Calculated properties

r2SCAN run on Ir-Bi compound IrBi2 [No. 14] finished: shear modulus = 56 GPa, Young's modulus = 143 GPa
r2SCAN run on Ag2AuGe2Si3P6 [No. 8], (11-1) slab (remark: may be polar) finished: specific surface energy = 0.98 J m⁻²
r2SCAN run on yttrium thorium nitride (Y3Th6N8) [No. 162], (2-1-12) slab finished: electron work function = 2.10 eV
r²SCAN+D3 run on Te2Se [No. 5] finished: shear modulus = 14 GPa, Young's modulus = 35 GPa
HSE06 with spin-orbit coupling run on polar orthorhombic HfO2 [No. 29] finished: overall single-axis fraction of the VBM spin texture (HSE06) = 100 %, valley splitting energy at the top of the valence band with the HSE06 hybrid functional = 0.000 meV
r²SCAN+rVV10, harmonic run on LiSi3As3 [No. 12], element: Li finished: 1D u_rms(Li) at 298 K (r2SCAN) = 0.183 Å
r²SCAN+U run on yttrium copper oxide (YCu2O4) [No. 88] finished: formation energy from the elements = -1.93 eV atom⁻¹
r²SCAN+U run on yttrium copper magnesium oxide (Y3Cu8MgO16) [No. 1] (remark: the magnetic order is undecided) finished: magnetic energy difference ΔE = E_other − EFM (lowest-energy other order) = 0.0 meV per magnetic atom